{"formula": "Sn in Al32Ga16N48 at −1% strain", "xc": "HSE (32% exact exchange)", "mixing energy with respect to the strain-free binaries [meV per cation]": 25}